Q: What does LDA give for a sheet of tantalum(IV) sulfide (TaS₂) (2L, θ = 180°, S atop S)?
A: The density of states within about 0.2 eV of the Fermi level is 0.755 states/eV per atom.